crystal, space group, method, enthalpy of formation [eV per atom]
H6InNaRu, "P312, no. 149", DFT (PBEsol), -0.13
CdGe2MgP4, "I-4, no. 82", DFT (r2SCAN), -0.28